Within HISS, a near-interface Si vacancy in SiO2/Si0.75Ge0.25(110) with the Si0.75Ge0.25 strained to match Si (8.5 angstroms inside the Si0.75Ge0.25 from interface 2, at a site with 1 Ge and 3 Si bonds) (remark: one site in one model; a nearby site is lower; a lower state of another sort isn't counted; the same calculation in HSE06 missed its lab check) is found to have a defect transition level (+1/0) above E_V of Si0.75Ge0.25 of 0.03 eV and a defect transition level (0/-1) above E_V of Si0.75Ge0.25 of 0.70 eV.